Computed values

- trigonal Co1 Cu2 Ni3 (P3m1): HSE calculated band gap 0.0 eV
- tetragonal Al2 Si1 Ti1 (I4/mmm): HSE calculated band gap 0.0 eV
- orthorhombic As1 Nb1 S1 (Immm), -3% [001] uniaxial strain: GGA-PBEsol d$_{max}$ from S to its first coordination shell 2.636 angstrom, avg. transverse strain ε$_T$ 1.045 %
- BaSrCuAg (F-43m), on the lattice of BaSrPdAg: r²SCAN room-temperature resistivity 30 uOhm cm
- ZnAlBO4 (I-4): DFT-LDA V/N 10 A^3/atom
- trigonal Ba3 O2 Te1 (P$\bar{3}$m1): r²SCAN m$_e$* 0.47 mₑ
- cubic Co2 Mn1 Sn1 (Fm$\bar{3}$m), +3.38% shear, axes [110] and [001]: mBEEF DOS within ~0.2 eV of E$_F$ 0.526 states/eV per atom, mean Fermi speed 4.230 10⁵ m/s, spin polarization P close to the Fermi level 1.36 %, max. atomic spin moment m$_s$ 3.520 μ_B; vs measured: unstrained Co2 Mn1 Sn1 (L2_1, Fm-3m): ordered moment 4 μB (for Mn)
- orthorhombic As2 Ga1 In3 P2 (Amm2), +2.25% shear, axes [100] and [010]: HSE calculated direct band gap 0.752 eV, strain energy 0.983 meV per atom, shear stress τ 0.546 GPa
- MgMoN2 (P63/mmc), -4.5% biaxial strain in the (10-10) plane: GGA-PBEsol calculated band gap 0.6 eV
- orthorhombic H1 K1 Sn1 (Ama2), (001) plane strained biaxially by -2%: r²SCAN wavenumber of the lowest-lying optical phonon at the Brillouin zone centre (negative if imaginary) 19.10 cm⁻¹
- Bi4O4TeS (Cmmm): SevenNet-0 (machine-learned potential) (remark: without LO-TO splitting) highest optical phonon frequency at Γ 439 cm⁻¹
- RuGaGe (F-43m): r²SCAN ΔE$_f$ -0.1 eV per atom
- tetragonal Cd1 Hf4 Rh1 (P4/mmm): rev-vdW-DF2 ΔE$_f$ -0.4 eV per atom
- tetragonal Ag1 Mg1 Zr4 (P4/mmm): HSE DOS within ~0.2 eV of E$_F$ 0.454 states/eV per atom
- CoGe2 (Cmce): HISS DOS within ~0.4 eV of E$_F$ 0.226 states/eV per atom
- tetragonal C1 Ca2 Cu1 Ir1 (P4/mmm): SOGGA wavenumber of the lowest-lying optical phonon at the Brillouin zone centre (negative if imaginary) -33.21 cm⁻¹